{"compound": "hydroxylated ZrO2(-111) in the monoclinic phase, with 4.5 bridging OH/nm²", "system": "reaction Ru(tmm)(CO)3 → Ru(tmm)(CO)2* + CO (Ru(tmm)(CO)3 = tricarbonyl(trimethylenemethane)ruthenium) at a full inhibitor layer of acetic acid (bound by AcOH + OH* → C2H3O2* + H2O; 4.5 per nm²), less one molecule per cell,, 1.33 nm² cell, gas at 10 Pa", "method": "transition-state theory on optB88-vdW//r²SCAN+rVV10", "remark": "not checked against measurements; no saddle was found; the products lie above the transition state; with estimated vibrations", "log10 of the net rate per site in s⁻¹, ignoring competing reactions (150 °C)": -11.2, "log10 of the net rate per site in s⁻¹, ignoring competing reactions (250 °C)": -9.0, "log10 of the net rate per site in s⁻¹, ignoring competing reactions (350 °C)": -7.5}
{"compound": "O vacancy near the interface of SiO2 on the polar faces of 4H-SiC", "system": "1.7 Å into the amorphous SiO2 from interface 2, the C face, (000-1), of 4H-SiC against SiO2, at a site bonded to 2 Si", "method": "hybrid DFT (HSE06)", "remark": "one site in one model; this method missed its lab check", "transition level above valence band of 4H-SiC (+2/0) [eV]": 0.81, "transition level below conduction band of 4H-SiC (+2/0) [eV]": 2.32, "transition level above valence band of amorphous SiO2 (+2/0) [eV]": 3.09, "transition level below conduction band of amorphous SiO2 (+2/0) [eV]": 4.38, "transition level above valence band of 4H-SiC (0/-1) [eV]": 2.48, "transition level below conduction band of 4H-SiC (0/-1) [eV]": 0.66}
{"compound": "sapphire (Al2O3)", "system": "silver substitutional on aluminum (Ag_Al), in its lowest form at each charge", "method": "DD-r²SCAN", "remark": "the supercell may bias an open shell's anisotropy; not checked against measurements", "slope of the formation energy with tensile biaxial strain in the (001) plane (charge -1, Fermi level at the valence band top) [meV/%]": -429, "slope of the formation energy with tensile strain under uniaxial stress along [100] (charge -1, Fermi level at the valence band top, minimum over orientations) [meV/%]": -182, "slope of the formation energy with tensile strain under uniaxial stress along [100] (charge -1, Fermi level at the valence band top, maximum over orientations) [meV/%]": -124}
{"compound": "gaseous NHF2", "system": "name: difluoroamine", "method": "B2GP-PLYP-D3(BJ)//ωB97X-D3(BJ)", "remark": "not checked against measurements", "adiabatic ionization energy [eV]": 11.15, "adiabatic electron affinity (the anion is in loosely held pieces) [eV]": 2.00, "anion vertical detachment energy (the anion is in loosely held pieces) [eV]": 4.43}
{"compound": "dissociative electron capture by gaseous Hf(SiH3)Cl3 to give Hf(SiH3)Cl2 + Cl⁻", "method": "PBE0-D3(BJ)//ωB97X-D3(BJ)", "remark": "not checked against measurements", "thermochemical threshold energy at 0 K [eV]": 1.87}
{"compound": "HfSiO4", "space_group": "I41/amd", "system": "vacancy–vacancy complex (V_Si–V_O), charge -1, spin 1/2, about C1 symmetry, nucleus: Hf with 8 O at 2.05 to 2.27 Å, 2.05 Å from the atom with the most spin", "method": "hybrid DFT (HSE06)", "remark": "this charge is never the stable one; the isotropic part lacks core polarization", "isotropic ¹⁷⁷Hf hyperfine coupling a [MHz]": -8.94, "axial ¹⁷⁷Hf hyperfine coupling b (A∥ = a + 2b) [MHz]": 2.68}
{"compound": "the reaction CCHC(CC)CHCHCC* → CCHCCHCHCC* + C2* on Ru(0001)", "method": "RPBE//rev-vdW-DF2", "remark": "not checked against measurements", "reaction energy (each species adsorbed separately) [eV]": 0.06}
{"compound": "polar orthorhombic HfO2 (space group 29) with cation-site Co at 3.12% and compensating O vacancies on 1.56% of the O sublattice", "system": "stress-free, one quasi-random Hf31CoO63 cell, single domain, axis 1 the long one and 3 along the polarization as counted from fluorite", "method": "DFT (r2SCAN)", "remark": "not checked against measurements", "piezoelectric constant d33 [pm/V]": -1.3, "piezoelectric constant d31 [pm/V]": -3.6, "piezoelectric constant d32 [pm/V]": -2.0, "piezoelectric constant d15 [pm/V]": -3.5, "piezoelectric constant d24 [pm/V]": 6.5, "piezoelectric constant d33,f of a clamped film (along c) [pm/V]": -2.96}
{"compound": "the transition state of the gas-phase reaction MoOCl4 + Si(OH)(CH3)(OSiH3)2 → Mo(OSi(CH3)(OSiH3)2)(OH)Cl4", "system": "singlet path; second reactant: a molecular model of a silanol beside a methyl; surface modeled: a low-k organosilicate", "method": "ωB97X-V", "magnitude of the imaginary frequency [cm-1]": 1148, "total Hirshfeld charge on the first reactant's atoms [e]": 0.09}
{"compound": "clean Cu(111)", "system": "inhibitor layer of bis(dimethylamino)dimethylsilane (bound by SiMe2(NMe2)2 → SiC6H17N2* + ½ H2), 1.48 nm² cell, 0.7 molecules per nm²", "method": "r²SCAN+rVV10", "remark": "this layer may not form", "work function [eV]": 3.60}
{"compound": "one added water molecule (whole or as two hydroxyls) in amorphous Ga-Zn oxide (Ga:Zn = 1:1)", "system": "at a site beside a void where it rests at charge 0 as two hydroxyls, with O bonded to Zn at 1.93 Å, Zn at 2.00 Å, Zn at 2.10 Å, and O bonded to Zn at 1.90 Å", "method": "HISS", "remark": "a learned potential made the glass; not checked against measurements, and a related check on crystals missed; one site in one model", "energy as two hydroxyls less that as the whole molecule [eV]": -0.08}
{"compound": "methylated amorphous SiO2 with 2.8 × 10¹⁴ Si-CH3/cm² and 1.4 × 10¹⁴ OH/cm² (SiOCH model)", "system": "reaction O-H* + HfCp2Me2 → O-Hf(C5H5)2Me* + CH4 (HfCp2Me2 = bis(cyclopentadienyl)dimethylhafnium), 1.45 nm² cell, gas at 10 Pa", "method": "transition-state theory on r²SCAN+rVV10", "remark": "not checked against measurements; one patch of a glass that a learned potential made; the slab may have a lower form", "Arrhenius activation energy of desorption of the gaseous product (250 °C) [eV]": 0.05, "log10 of the prefactor of desorption of the gaseous product in s⁻¹ (250 °C)": 12.4, "log10 of the rate constant of desorption of the gaseous product in s⁻¹ (250 °C)": 11.9}